Ga$_3$PdSc$_4$ [P4/mmm, #123], neutral Sc antisite on the Ga site (site 2 of 2), 32-atom host supercell | hybrid DFT (HSE06) | density of states within about 0.4 eV of the Fermi level: 0.510 states/eV per atom
CuAuPtTi [I$\bar{4}$m2, #119] | DFT (r2SCAN) | density of states within about 0.4 eV of the Fermi level: 0.726 states/eV per atom
In$_2$Au$_2$Pd$_3$ [R$\bar{3}$m, #166], substitutional Zn impurity at the Au site, site fraction 1/8 | DFT (r2SCAN) | density of states within about 0.4 eV of the Fermi level: 0.327 states/eV per atom
Pd5InGe [P4/mmm], Ag substituting for Pd (12-fold site), 1 in 20 | optPBE-vdW | density of states within about 0.4 eV of the Fermi level: 0.301 states/eV per atom
Ga$_2$Pd$_9$Ta [I4/mmm, #139] | hybrid DFT (HSE06) | density of states within about 0.4 eV of the Fermi level: 0.258 states/eV per atom
Pd$_9$HfMg$_2$ [P4/mmm, #123], substitutional In impurity at the Mg site, site fraction 1/4 | HSE12s | density of states within about 0.4 eV of the Fermi level: 0.437 states/eV per atom
211 MAX phase AlTa$_2$C, substitutional Cd impurity at the Al site, site fraction 1/8 | DFT (PBEsol) | density of states within about 0.4 eV of the Fermi level: 0.326 states/eV per atom
NbTi$_2$CrN$_4$ [P2/m, #10] | hybrid DFT (HSE06) | density of states within about 0.4 eV of the Fermi level: 0.312 states/eV per atom | spin polarisation near the Fermi level: -2.67 % | largest spin moment on one atom: 2.452 μB